DFT results

Calculations on Ti2InN (R-3m) with PBEsol with the coupling to phonons yield a Sommerfeld coefficient γ of 9.86 mJ/(mol K²). With PBEsol with the coupling to phonons, we obtain for SrRh2As2 (I4/mmm) a Sommerfeld coefficient γ of 10.95 mJ/(mol K²). With PBEsol with the coupling to phonons, we obtain for Ag2CdZn (P4/mmm) a Sommerfeld coefficient γ of 2.91 mJ/(mol K²). With PBEsol with the coupling to phonons, we obtain for BaRh2Ge2 (I4/mmm) a Sommerfeld coefficient γ of 3.51 mJ/(mol K²).